Simulation summary

Compound & Space group & Theory & Result \\
\hline
Li$_{4}$Ca$_{3}$Sn$_{2}$N$_{6}$ (lithium calcium tin nitride) & C2/m, no. 12 & r2SCAN+SOC & VB spin splitting 0.00 meV; spin-splitting coefficient α$_{VB}$ 0.00 eV Å; conduction-electron spin splitting 0.00 meV; SOC-induced spin-splitting parameter α (conduction band) 0.00 eV Å \\
NaLi$_{2}$In$_{6}$ intermetallic & Immm, no. 71 & DFT (r2SCAN) & mean Bader charge on sodium atoms 0.81 e; mean Bader charge on lithium atoms 0.88 e; mean Bader charge on indium atoms -0.43 e \\
Ba$_{2}$MgAg$_{6}$Zn intermetallic & C2/m, no. 12 & DFT (r2SCAN) & mean Bader charge on barium atoms 1.31 e; mean Bader charge on magnesium atoms 1.36 e; mean Bader charge on silver atoms -0.67 e; mean Bader charge on zinc atoms 0.04 e \\
Li$_{6}$Sr$_{3}$Pb$_{5}$ intermetallic & Immm, no. 71 & DFT (r2SCAN) & formation energy per atom -0.5 eV atom⁻¹ \\
Ba$_{4}$Nd$_{2}$Cu$_{2}$O$_{9}$ (barium neodymium copper oxide) & P-4n2, no. 118 & r2SCAN+U & minimum Cu–O interatomic distance 1.94 angstrom; minimum Nd–O interatomic distance 2.30 angstrom; minimum Ba–O interatomic distance 2.62 angstrom \\
NH4Sb4F13 & I-4 & DFT (r2SCAN) & formation energy per atom -2.1 eV atom⁻¹ \\
MgMnGa$_{2}$O$_{6}$ (magnesium manganese gallium oxide) & R3, no. 146 & r2SCAN+U & minimum Mn–O interatomic distance 1.91 angstrom; minimum Ga–O interatomic distance 1.92 angstrom; minimum Mg–O interatomic distance 2.00 angstrom \\
Ni6B2P & Immm & DFT (r2SCAN) & imaginary dielectric function ε$_{2}$ (interband only) at 3 eV 9.3; imaginary dielectric function ε$_{2}$ (interband only) at 5 eV 7.6 \\